Simulation summary

We ran r²SCAN+SOC on Sc2RuCo intermetallic in P4/mmm, No. 123 and found that its calculated band-gap energy is 0.00 eV.
We ran r2SCAN on the cesium zinc arsenide CsZnAs in C2/m, No. 12 and found that its calculated band-gap energy is 1.39 eV.
We ran GW (G₀W₀@r²SCAN) on Sc2Si4O11 in P-1 (on the lattice of Al2Si4O11) and found that its calculated band-gap energy is 7.36 eV.
We ran HSE06 on the calcium gold silver germanide CaAuAgGe2 in I-4m2, No. 119 and found that its calculated band-gap energy is 0.00 eV.
When Zn2AgGa intermetallic in P4/mmm, No. 123 is calculated with r²SCAN+rVV10, the calculated band-gap energy is 0.00 eV.
When Sc2B in P-3m1 is calculated with rVV10, the calculated band-gap energy is 0.00 eV.
When the zirconium platinum germanide ZrPtGe in P-6m2, No. 187 is calculated with HSEsol, the calculated band-gap energy is 0.00 eV.
We ran PBEsol on CsSbSTe in R3m, No. 160 and found that its calculated band-gap energy is 0.94 eV.
When TiPt4 in I4/m is calculated with optPBE-vdW, the calculated band-gap energy is 0.00 eV.
When Mo4S2Se5Te in P3m1 is calculated with HSE06, the calculated band-gap energy is 0.00 eV.
When SrLaAuSTe2 in Cmcm (+1.6% biaxial strain in the (001) plane, other dimensions held) is calculated with HSE06, the calculated band-gap energy is 1.45 eV.
We ran r2SCAN on the tantalum niobium phosphide TaNb2P3 in I4_1md, No. 109 and found that its calculated band-gap energy is 0.00 eV.